With DFT (PBEsol), we obtain for Pt2 Rh1 Zn3 (P4/mmm, #123) a lowest optical phonon at the zone centre (negative if imaginary) of 82.83 cm⁻¹.

Calculations on an Al substitutional on Co (Al_{Co}) in L12 TaCo3 (1 out of 24) with DFT (PBEsol) yield a density of states within about 0.4 eV of the Fermi level of 0.994 states/eV per atom.

With vdW-DF-cx, we obtain for Bi substituting for Te (site 5 of 5) in Sb4STe5 (Pm) (10% Bi) a computed widest gap near the Fermi level of 0.244 eV and a computed gap between filled and empty levels of 0.000 eV.

Calculations on the (11-20) surface of Hf2TaC2N (P3m1) (6.4 Å film) with HSE06 hybrid DFT (remark: doubtful: it includes the strain energy of another functional's geometry) yield a surface energy of 3.42 J/m².

With HSEsol, we obtain for a Nb1 Pd3 Zn2(110) slab (P4/mmm, #123) (8.0-Å-thick slab) a computed band gap of 0.00 eV.

Calculations on Zn substituting for B in RaB2PbO6 (R-3) (1 in 8) with r²SCAN+rVV10 yield a computed widest gap near the Fermi level of 1.740 eV and a computed gap between filled and empty levels of 0.000 eV.

With r2SCAN meta-GGA, we obtain for a Ca4 In1 Pd1(110) slab (C2/c, #15) (14.5-Å-thick slab) a work function of 3.27 eV.

With DFT (PBEsol), we obtain for C1 N1 V1 Zr1 (R-3m, #166) a density of states within about 0.4 eV of the Fermi level of 0.476 states/eV per atom.

With HISS, we obtain for a N2 Ta1 W1(110) slab (Cmc21, #36) (4.1-Å-thick slab) a work function of 3.24 eV.

Calculations on W4Rh5Zn (P4/mmm) with DFT (PBEsol) yield a density of states within about 0.2 eV of the Fermi level of 0.467 states/eV per atom, a shear modulus (Hill average) of 149.2 GPa, a Young's modulus (Hill average) of 381.6 GPa, an elastic constant C11 of 569.0 GPa, an elastic constant C12 of 121.3 GPa and an elastic constant C13 of 197.8 GPa.

With MS0, we obtain for a Cu1 Fr1 O1(100) slab (Cmcm, #63) (15.2-Å-thick slab) a computed smallest direct gap of 0.986 eV.

With HSE06 hybrid DFT, we obtain for Cs3CoH6 (Fm-3m) a volume of 17.9 Å³ per atom.